Calculated properties

crystal	case	method	remark	stable charge state in the p-type limit (EF at the top of the 4H-SiC valence band) [e]	q(EF = EC), 4H-SiC [e]
near-interface C interstitial in nitrided SiO₂/4H-SiC on the polar faces	2.2 Å into the amorphous SiO2 from interface 2, the C face, (000-1), of 4H-SiC against nitrided SiO2, bonded to 1 O + 1 Si at charge +2, bonded to 1 O + 2 Si at charge -2	hybrid DFT (HSE06)	one site in one model; shallow levels aren't counted; includes a wider rearrangement of the stack	2	0.00